Computed values

* ZrMoO5 (Pm, #6), +2% (010) biaxial strain: PBE0@PBE calculated smallest direct gap 3.872 eV
* HfSnO4 (P-4m2, #115): HSE06@PBE calculated smallest direct gap 3.404 eV
* CuP2SbSe6 (P-31c, #163), +1.6% equibiaxial strain in (11-20), other strain components zero: PBE0 calculated smallest direct gap 2.318 eV
* Sr3CaPtO6 (R-3c, #167): PBE calculated smallest direct gap 2.300 eV